{"compound": "dissociation of adsorbed Ru(CH3C(O)CHC(CH2)O)(acac) into Ru(acac)* and CH3C(O)CHC(CH2)O* on Ru(10-11)", "system": "acac: acetylacetonate", "method": "optB88-vdW//rev-vdW-DF2", "remark": "this method puts whole depositions too far uphill; close to its periodic image, so may depend on the cell's size", "reaction energy at infinite separation of the adsorbed species [eV]": -0.53}
{"compound": "*CH2CH(CH2)O + *O → *CH2CH(CH)O + *OH on Mo(321)", "method": "r2SCAN+rVV10//rev-vdW-DF2", "remark": "not checked against measurements", "reaction energy at infinite separation of the adsorbed species [eV]": 0.64}